DFT results

formula, system, method, remark, result
Ti(GeH3)Cl3⁺(g) dissociating from its rearranged geometry to Ti(GeH3)Cl2(g) and Cl⁺(g), -, ωB97M-V//ωB97X-D3(BJ), not checked against measurements, D(0 K) 9.16 eV
gaseous MgH(iPr), name: hydrido(isopropyl)magnesium, ωB97M-V//ωB97X-D3(BJ), -, C(2p) character of the hole left by vertical ionisation 61 %; H(1s) character of the hole left by vertical ionisation 29 %; fraction of the orbital vacated by vertical ionization not spanned by the occupied free-atom shells 4 %; RMS radius of the vertically ionized orbital 1.9 Å